Calculated properties

When tantalum niobium vanadium carbide (Ta2NbVC2) [P3m1, trigonal] (m/n superlattice, m = 1, n = 1) is calculated with SevenNet-0 (machine-learned potential), the elastic constant C44 is 51.50 GPa, the ν (Hill average) is 0.348, the longitudinal acoustic velocity (polycrystalline average) is 5.140 km s⁻¹, the transverse elastic wave velocity in the polycrystal is 2.479 km s⁻¹ and the Debye temperature derived from elastic moduli is 348.2 K.
When B1 In1 P2 [P-4m2, tetragonal] is calculated with PET-MAD-S 1.6 (machine-learned potential), the elastic constant C44 is 72.60 GPa, the frequency of the highest optical mode at Γ in the computed cell is 660.3 1/cm, the ν (Hill average) is 0.260, the Vickers hardness (empirical model) is 8.788 GPa, the longitudinal acoustic velocity (polycrystalline average) is 6.407 km s⁻¹ and the transverse elastic wave velocity in the polycrystal is 3.648 km s⁻¹.
When niobium tungsten aluminum carbide (NbWAlC) [P63mc, hexagonal] is calculated with PET-OMAD-S (machine-learned potential), the elastic constant C44 is 140.2 GPa, the ν (Hill average) is 0.246, the longitudinal acoustic velocity (polycrystalline average) is 5.794 km s⁻¹, the transverse elastic wave velocity in the polycrystal is 3.364 km s⁻¹ and the Debye temperature derived from elastic moduli is 464.5 K.
We ran LDA on CdI2-type HfSe2 and found that its elastic constant C44 is 14.94 GPa and its ν (Hill average) is 0.191.
When Ge4 Pb1 Si2 Sn1 [P3m1, trigonal] (m/n superlattice, m = 1, n = 1) is calculated with PET-OMAD-S (machine-learned potential), the elastic constant C44 is 25.71 GPa.
When MoWRe6 [P-6m2] (1 + 1 superlattice) is calculated with PET-OMAD-S (machine-learned potential), the elastic constant C44 is 73.54 GPa, the ν (Hill average) is 0.374, the longitudinal acoustic velocity (polycrystalline average) is 4.686 km s⁻¹, the transverse elastic wave velocity in the polycrystal is 2.099 km s⁻¹ and the Debye temperature derived from elastic moduli is 286.8 K.
We ran EAM (force field) on Co2AgPd intermetallic [P-6m2, hexagonal] (m/n superlattice, m = 1, n = 1) and found that its elastic constant C44 is 41.87 GPa, its ν (Hill average) is 0.358, its longitudinal acoustic velocity (polycrystalline average) is 4.771 km s⁻¹, its transverse elastic wave velocity in the polycrystal is 2.244 km s⁻¹ and its Debye temperature derived from elastic moduli is 314.0 K.
We ran PET-OMAD-S+D3(BJ) (machine-learned potential) on HfSeS [P-3m1] (4 + 4 superlattice) and found that its elastic constant C44 is 22.65 GPa and its ν (Hill average) is 0.206.
When strontium calcium iron oxide (SrCaFe2O4) [P4/mmm, tetragonal] (m/n superlattice, m = 1, n = 1) is calculated with PET-OMat-S (machine-learned potential), the elastic constant C44 is 27.06 GPa, the ν (Hill average) is 0.271, the longitudinal acoustic velocity (polycrystalline average) is 5.995 km s⁻¹, the transverse elastic wave velocity in the polycrystal is 3.362 km s⁻¹ and the Debye temperature derived from elastic moduli is 467.0 K.
When Hg2 S1 Se1 Te2 Zn2 [P3m1, trigonal] (m/n superlattice, m = 1, n = 1) is calculated with SevenNet-0 (machine-learned potential), the elastic constant C44 is 11.59 GPa.
When indium aluminum gallium antimonide (In2AlGaSb4) [R3m, rhombohedral] (m/n superlattice, m = 1, n = 1) is calculated with PBE+D3(BJ) (remark: doubtful), the elastic constant C44 is 20.85 GPa, the ν (Hill average) is 0.293, the Vickers hardness (empirical model) is 3.343 GPa, the longitudinal acoustic velocity (polycrystalline average) is 3.796 km s⁻¹, the transverse elastic wave velocity in the polycrystal is 2.055 km s⁻¹ and the Debye temperature derived from elastic moduli is 214.6 K.